{"compound": "La5Pt2O12", "space_group": "C2/m", "method": "r²SCAN", "calculated energy band gap [eV]": 0.0}
{"compound": "Sc11Ni4Cu9", "space_group": "Cmmm", "method": "r2SCAN+rVV10", "density [g/cm^3]": 5.60, "formation energy ΔE_cp relative to the most competing phases [meV atom⁻¹]": 40, "atomization energy per atom [eV per atom]": 4.58, "DOS(E_F) [per eV per atom]": 0.67}
{"compound": "BiSiTe₃", "space_group": "P-31m", "method": "r2SCAN+D4", "volume per atom [Å³/atom]": 34}
{"compound": "CrNb₄S₈", "space_group": "P6₃/mmc", "method": "r²SCAN", "density [g/cm^3]": 4.83, "formation energy ΔE_cp relative to the most competing phases [meV atom⁻¹]": -18, "atomization energy per atom [eV per atom]": 5.38, "DOS(E_F) [per eV per atom]": 0.26}